Simulation summary

Crystal & Case & Method & Result \\
\hline
transition state of the gas-phase protolysis Pt(MeCp)(CH3)3 + HCOOH → Pt(HCOO)(CH3)3 + MeCpH & singlet path; MeCpH: 1-methylcyclopentadiene & ωB97X-D3(BJ) & magnitude of the imaginary frequency 1544 cm-1; total Hirshfeld charge on the first reactant's atoms 0.12 e \\
the transition state of the gas-phase oxidative addition Rh(acac)(cod) + Si2H6 → Rh(SiH3)2(acac)(cod) & singlet path; acac: acetylacetonate, cod: 1,5-cyclooctadiene & ωB97X-D3(BJ) & magnitude of the imaginary frequency 134 cm-1; total Hirshfeld charge on the first reactant's atoms 0.13 e \\
transition state of the gas-phase abstraction Pt(CH3)2(cod) + H → Pt(CH2)(CH3)(cod) + H2 & doublet path; cod: 1,5-cyclooctadiene & ωB97X-D3(BJ) & magnitude of the imaginary frequency 1440 cm-1; total Hirshfeld charge on the first reactant's atoms 0.06 e; net spin population on the first reactant's atoms 0.57 \\
transition state of the gas-phase reaction Hf(CH3O)(MeCp)2(CH3) + Si(NH2)4 → Hf(NHSi(NH2)3)(CH3O)(MeCp)2 + CH4 & singlet path; second reactant: a molecular model of an amino group; surface modeled: silicon nitride & ωB97X-D3(BJ) & magnitude of the imaginary frequency 1324 cm-1; Hf-H distance (additional bond between the two reactants) 2.17 Å; Hf-H Mayer bond order (additional bond between the two reactants) 0.22; total Hirshfeld charge on the first reactant's atoms 0.04 e \\